Simulation summary

We ran r²SCAN+U on monoclinic CsCuVF6 [C2/c] and found that its E_f is -2.78 eV atom⁻¹.